Simulation summary

Q: What does LAK on r2SCAN geometries give for an O atom (bonded to 2 In and 2 Zn; 3.11 Å from the defect) at an O vacancy holding one H (charge -1; as H on metal; the missing O was bonded to 1 In and 2 Zn; nearest metals Zn at 1.9 Å, In at 2.2 Å, Zn at 2.4 Å, Ga at 3.0 Å and Zn at 3.5 Å) in am-InGaZnO<sub>4</sub> (remark: such values missed their lab check; a learned potential made the glass; metals trap two of the electrons, and in HSE06 such forms are almost never as stable as charge +1)?
A: The NQCC C_Q for ¹⁷O is 3.20 MHz.